{"formula": "the aqueous cleavage of the Si-O bond of Si(C2H5)(CH3)2-OSiH3 (a cluster model of a silylated oxide or low-k film) by water (helped by H3PO4)", "case": "3 further explicit waters, etchant at 1 mol/L, direct path with no adduct", "xc": "ωB97M-V/SMD//B3LYP-D4", "remark": "this method missed its lab check", "G(reactant complex) − G(separated reactants) at 25 °C [kJ/mol]": 15.4, "Gibbs free energy of the transition state (Si–O formation, Si–O cleavage and 2 H transfers) relative to the separated reactants at 25 °C [kJ/mol]": 99.0, "relative Gibbs energy of the post-reaction complex (25 °C, separated reactants as zero) [kJ/mol]": 31.1}
{"formula": "RuAl", "sg": "Pm-3m", "case": "Ir migration by the vacancy mechanism, on Al's site, paired with a vacancy of Al, rich limits set by the pure elements or spontaneous vacancies, ignoring other compounds", "xc": "r2SCAN", "remark": "this method missed its lab check; an upper bound; the vacancy wasn't relaxed in its final electronic state; diffusion in real samples may be far faster", "Q with thermal equilibrium vacancies (Ru-rich limit) [eV]": 5.56, "Q with thermal equilibrium vacancies (Al-rich limit) [eV]": 6.98}
{"formula": "isolated Ni adatom on Rh(111) under 1.5% biaxial tensile strain", "xc": "transition-state theory on PBEsol", "remark": "not checked against measurements; only a scale, as the barrier is under 3 kT", "surface-diffusion hop rate per path, lowest-barrier direction, 400 °C [s⁻¹]": 1.7e+11}
{"formula": "In/Nb-substituted CaTiO₃ in the perovskite structure (1 Ti-site In and 1 Ti-site Nb per 8 f.u.)", "case": "lowest-energy configuration found, zero stress, space group P1, pseudocubic axes with a ≤ b ≤ c", "xc": "LDA", "remark": "not checked against measurements; the cell is polar, so this may be a frozen ferroelectric's response; includes local shifts around the defects", "ionic polarization calculated from formal charges [μC/cm²]": 5.9}